First-principles data

crystal	symmetry	case	functional	remark	result	measured
CdPb₃SeTe₃	#38	-	HISS	-	incompressibility 29 GPa	-
AuNCO	Cmcm	-	vdW-DF3-opt2	-	mean atomic volume 15.6 Å^3/atom	-
indium sulphide	#166	-	r2SCAN+rVV10	-	theoretical Eg^dir 1.394 eV	In2S3 (β, I41/amd): smallest direct gap = 2.03 eV (300 K, optical)
ordered Ga₀.₅Al₀.₅N	#160	ε_biax = -1% in the (101̄0) plane	PET-OMat-S (machine-learned potential)	-	mean atomic volume 11.0 Å^3/atom	-
PdSe₄Te	#12	-	r2SCAN+rVV10	-	incompressibility 36 GPa	-
AsS₂Sc₃	#164	-	PET-OMat-S (machine-learned potential)	-	C44 71.72 GPa; Poisson's ratio from the Hill-averaged bulk and shear moduli 0.262; speed of sound (longitudinal, polycrystalline) 6.376 km s⁻¹; S-wave velocity of the polycrystalline material 3.622 km s⁻¹; elastic Debye temperature θD 451.4 K	-
Ta2PtPd	Cmmm	+1% biaxial strain in the (001) plane	LAK	-	mean atomic volume 17.0 Å^3/atom	-
hexagonal InGaO3	P63/mmc	at 3 GPa	optPBE-vdW	-	theoretical bandgap 1.46 eV	InGaO3 (β-Ga2O3 type, C2/m) at ambient pressure: band gap = 3.3 eV (approximate)
La2AuNi2	Immm	-	DFT-r2SCAN	doubtful: two programs disagree under PBEsol	unit cell dimension b 5.727 angstrom	-
H₂Hg₂O₃	#164	-	PBEsol+D3(BJ)	-	formation energy per atom -0.57 eV per atom	-
LiPtTi₄	#123	-	DFT-r2SCAN	-	mean atomic volume 16.7 Å^3/atom	-
CdMnSe₂	#25	-	DFT-HSE06	not the ground state	theoretical bandgap 1.42 eV	-
Mg2Te3O	P21	-	DFT-r2SCAN	without LO-TO splitting	highest optical phonon frequency at Γ 681 cm⁻¹	-
La₆PSbSe₄	#12	constrained to the La₆AsPSe₄ lattice	PET-OMat-S (machine-learned potential)	-	lowest zone-center optical phonon frequency (negative if imaginary) 76.17 cm⁻¹	-
AlAsBiIn	#25	-	DFT (LDA)	-	lowest zone-center optical phonon frequency (negative if imaginary) 38.82 cm⁻¹	-
HfTi2Ir9	P-3m1	-	DFT-PBEsol	-	electronic density of states near the Fermi level (within about 0.4 eV) 0.696 states/eV per atom; modulus of rigidity (Hill average) 173.6 GPa; Hill Young's modulus EH 441.4 GPa; highest zone-center phonon frequency of the computed cell 259.1 cm⁻¹; energy of mixing ΔE_mix (reference states: TiIr₃ and HfIr₃, both in space group Pm3̄m) 9.745 meV/atom; Poisson's ratio from the Hill-averaged bulk and shear moduli 0.272	-